Calculated properties

| Formula | Space group | System | Theory | Remark | Result |
|---|---|---|---|---|---|
| ordered Sr0.5Ca2.5Mg2 | P4/mmm, tetragonal | - | DFT-HSE06 | doubtful: it includes the strain energy of another functional's geometry | heat of formation -0.05 eV per atom |
| VB3(001) | C2/m, monoclinic | t_film = 16.5 Å | DFT-HSE06 | - | theoretical energy band gap 0.00 eV |